DFT results

formula  case  theory  remark  result
bare W(110)  Mo(CO)6 adsorbed on a full inhibitor layer of iodoethane (bound by EtI → C2H4* + I* + ½ H2; 2.7 per nm²), 1.48 nm² cell, gas at 10 Pa  transition-state theory on rev-vdW-DF2//r2SCAN+rVV10  not checked against measurements; with estimated vibrations  log10 of the equilibrium site occupancy (fraction of sites) by the intact molecule at 250 °C, neglecting reactions -9.8
clean (100) surface of TiC  HfCl4 adsorbed on a full inhibitor layer of butanethiol (bound by BuSH → C4H9S* + H*; 2.5 per nm²), less one molecule per cell,, 1.21 nm² surface unit cell, gas-phase pressure of 10 Pa  transition-state theory on optB88-vdW//r2SCAN+rVV10  not checked against measurements; with estimated vibrations  log10 of the equilibrium site occupancy (fraction of sites) by the intact molecule at 250 °C, neglecting reactions 0.0
amorphous SiO2 with 4.1 OH per nm²  dichlorobis(cyclopentadienyl)hafnium adsorbed, 1.45 nm² cell, gas at 10 Pa  transition-state theory on ωB97M-V//r2SCAN+rVV10  not checked against measurements; one patch of a glass that a learned potential made; the reference surface relaxed to a lower form; the slab has a lower form  log10 of the equilibrium site occupancy (fraction of sites) by the intact molecule at 250 °C, neglecting reactions -1.9
native oxide of molybdenum, modeled as amorphous MoO3 with 4.1 OH per nm²  tetrakis(dimethylamido)hafnium adsorbed on a full inhibitor layer of acetic acid (bound by AcOH + OH* → C2H3O2* + H2O; 4.1 per nm²), less one molecule per cell,, 1.46 nm² surface unit cell, gas-phase pressure of 10 Pa  transition-state theory on rev-vdW-DF2//r2SCAN+rVV10  not checked against measurements; a structure isn't fully relaxed; its electronic state is in doubt; one patch of a glass that a learned potential made; the reference layer relaxed to a lower form; with estimated vibrations  log10 of the equilibrium site occupancy (fraction of sites) by the intact molecule at 250 °C, neglecting reactions -4.8
HfO2 (amorphous, 6.7 OH/nm²) with the adsorbate from Ru(dmbd)(CO)3 → Ru(dmbd)(CO)2* + CO  H2 adsorbed, 1.19 nm² surface unit cell, gas-phase pressure of 10 Pa  transition-state theory on ωB97M-V//r2SCAN+rVV10  not checked against measurements; one patch of a glass that a learned potential made; the precursor's own reaction is doubtful  log10 of the equilibrium site occupancy (fraction of sites) by the intact molecule at 250 °C, neglecting reactions -7.7
amorphous Si3N4 with 4.3 NH2 and 4.3 NH per nm²  bis(ethylbenzene)molybdenum adsorbed on a full inhibitor layer of acetylacetone (enol) (bound by Hacac + NH2* → C5H7O2* + NH3; 3.4 per nm²), 1.16 nm² cell, gas at 10 Pa  transition-state theory on optB88-vdW//r2SCAN+rVV10  not checked against measurements; one patch of a glass that a learned potential made; the slab has a lower form; with estimated vibrations  log10 of the equilibrium site occupancy (fraction of sites) by the intact molecule at 250 °C, neglecting reactions -4.7
a-TiO2 with a surface OH coverage of 4.1 per nm²  TiCl4 adsorbed on a full inhibitor layer of bis(dimethylamino)dimethylsilane (bound by SiMe2(NMe2)2 + H* → SiC4H12N* + C2H7N; 2.0 per nm²), less one molecule per cell,, 1.46 nm² surface unit cell, gas-phase pressure of 10 Pa  transition-state theory on HSE06-D3(BJ)//r2SCAN+rVV10  not checked against measurements; one patch of a glass that a learned potential made; with estimated vibrations  log10 of the equilibrium site occupancy (fraction of sites) by the intact molecule at 250 °C, neglecting reactions -1.0
Cu (111), bare  H2O adsorbed on a full inhibitor layer of HCOOH (bound by HCOOH → CHO2* + ½ H2; 6.7 per nm²), 1.48 nm² surface unit cell, gas-phase pressure of 10 Pa  transition-state theory on optB88-vdW//r2SCAN+rVV10  r2SCAN+rVV10 missed its lab check on layers' densities and losses; includes a rearrangement of the surface  log10 of the equilibrium site occupancy (fraction of sites) by the intact molecule at 250 °C, neglecting reactions -7.5
clean (100) surface of TiN  MoOCl4 adsorbed on a full inhibitor layer of bis(dimethylamino)dimethylsilane (bound by SiMe2(NMe2)2 → SiC4H12N* + C2H6N*; 1.1 per nm²), 1.78 nm² surface unit cell, gas-phase pressure of 10 Pa  transition-state theory on r2SCAN+rVV10  not checked against measurements; with estimated vibrations  log10 of the equilibrium site occupancy (fraction of sites) by the intact molecule at 400 °C, neglecting reactions 0.0
Ru (0001), bare  tetrakis(ethylmethylamido)hafnium adsorbed on a full inhibitor layer of acetic acid (bound by AcOH → C2H3O2* + ½ H2; 7.6 per nm²), less one molecule per cell,, 1.57 nm² surface unit cell, gas-phase pressure of 10 Pa  transition-state theory on rev-vdW-DF2//r2SCAN+rVV10  not checked against measurements; with estimated vibrations  log10 of the equilibrium site occupancy (fraction of sites) by the intact molecule at 250 °C, neglecting reactions -11.7
Pt (111), bare  MoO2Cl2 adsorbed on a full inhibitor layer of butanethiol (bound by BuSH → C4H9S* + ½ H2; 5.4 per nm²), 1.67 nm² surface unit cell, gas-phase pressure of 10 Pa  transition-state theory on rev-vdW-DF2//r2SCAN+rVV10  not checked against measurements; with estimated vibrations  log10 of the equilibrium site occupancy (fraction of sites) by the intact molecule at 400 °C, neglecting reactions -9.6
a-Al2O3 with 7.2 OH groups per nm² after chemisorption of Ru(PhEt)(Et-chd) at a surface O-H site to form O-Ru(PhEt)(Et-chd·H)*  H2 adsorbed, 1.11 nm² surface unit cell, gas-phase pressure of 10 Pa  transition-state theory on ωB97M-V//r2SCAN+rVV10  not checked against measurements; one patch of a glass that a learned potential made; the slab has a lower form  log10 of the equilibrium site occupancy (fraction of sites) by the intact molecule at 250 °C, neglecting reactions -7.2
4H-SiC(0001), with one OH on each top Si atom  tricarbonyl(trimethylenemethane)ruthenium adsorbed, 0.98 nm² cell, gas at 10 Pa  transition-state theory on rev-vdW-DF2//r2SCAN+rVV10  not checked against measurements; on the hexagonally stacked one of this polytype's two terraces  log10 of the equilibrium site occupancy (fraction of sites) by the intact molecule at 250 °C, neglecting reactions -10.1
m-ZrO2(-111) hydroxylated with 4.5 bridging OH nm⁻²  H2O adsorbed on a full inhibitor layer of 3-hexyne (bound by hexyne + H* → C6H11*; 3.0 per nm²), 1.33 nm² surface unit cell, gas-phase pressure of 10 Pa  transition-state theory on optB88-vdW//r2SCAN+rVV10  r2SCAN+rVV10 missed its lab check on layers' densities and losses  log10 of the equilibrium site occupancy (fraction of sites) by the intact molecule at 250 °C, neglecting reactions -1.7
Mo (110), bare  benzaldehyde adsorbed, 1.12 nm² surface unit cell, gas-phase pressure of 10 Pa  transition-state theory on rev-vdW-DF2//r2SCAN+rVV10  this method missed its lab check on desorption  log10 of the equilibrium site occupancy (fraction of sites) by the intact molecule at 250 °C, neglecting reactions 0.0
a-InGaZnO4 with a surface OH coverage of 6.9 per nm²  HfCl4 adsorbed on a full inhibitor layer of (dimethylamino)trimethylsilane (bound by SiMe3(NMe2) + H* → SiC3H9* + C2H7N; 3.4 per nm²), 1.16 nm² surface unit cell, gas-phase pressure of 10 Pa  transition-state theory on r2SCAN+rVV10  not checked against measurements; one patch of a glass that a learned potential made; the slab has a lower form; with estimated vibrations  log10 of the equilibrium site occupancy (fraction of sites) by the intact molecule at 250 °C, neglecting reactions -9.8
clean (110) surface of NiAl  HfCl4 adsorbed on a full inhibitor layer of aniline (bound by aniline → C6H6N* + ½ H2; 4.3 per nm²), less one molecule per cell,, 0.92 nm² surface unit cell, gas-phase pressure of 10 Pa  transition-state theory on rev-vdW-DF2//r2SCAN+rVV10  not checked against measurements; with estimated vibrations  log10 of the equilibrium site occupancy (fraction of sites) by the intact molecule at 250 °C, neglecting reactions -8.2
model native oxide of Cu: Cu2O(100), bridging OH coverage 5.6 per nm²  bis(ethylcyclopentadienyl)ruthenium adsorbed on a full inhibitor layer of bis(dimethylamino)dimethylsilane (bound by SiMe2(NMe2)2 + H* → SiC4H12N* + C2H7N; 1.4 per nm²), less one molecule per cell,, 1.43 nm² surface unit cell, gas-phase pressure of 10 Pa  transition-state theory on rev-vdW-DF2//r2SCAN+rVV10  not checked against measurements; with estimated vibrations  log10 of the equilibrium site occupancy (fraction of sites) by the intact molecule at 250 °C, neglecting reactions -5.1
native oxide of Co metal (wurtzite CoO(0001) model, 5.7 bridging OH groups per nm²)  tetrakis(dimethylamido)hafnium adsorbed on a full inhibitor layer of acetic acid (bound by AcOH + OH* → C2H3O2* + H2O; 5.7 per nm²), less one molecule per cell,, 1.40 nm² surface unit cell, gas-phase pressure of 10 Pa  transition-state theory on r2SCAN+rVV10  not checked against measurements; with estimated vibrations  log10 of the equilibrium site occupancy (fraction of sites) by the intact molecule at 250 °C, neglecting reactions -8.1